cubic TaZrAl4 [F-43m] by DFT (LDA) => DOS within ~0.2 eV of E_F 0.419 states/eV per atom
tetragonal TiNi2Pd [P4/mmm] by LAK (remark: doubtful: it includes the strain energy of another functional's geometry) => formation energy -0.3 eV/atom